Ba7 Cu8 K8 O15 (space group Pm) by r2SCAN+U → bulk elastic modulus 53 GPa